Q: What does DFT-PBE give for the B2 ruthenium monoaluminide(110) surface in Pm-3m, no. 221 (4.2 Å film)?
A: The work function is 4.70 eV.